formula	case	functional	remark	average bond length for the stretching mode [Å]
clean, 2×1-reconstructed (001) face of silicon	band of the Si-Si stretch of SiH2 bonded to two Si (mixed with the motion of the slab's own bonds; Si-Si stretch of SiH2 bonded to Si; one mode per cell) at the reacting site after the step Si2H6(g) → Si2H5* + H* (at the two atoms of one dimer (bare Si and bare Si)), 2.4 nm² cell	GGA-PBEsol	the product may have lower forms	2.344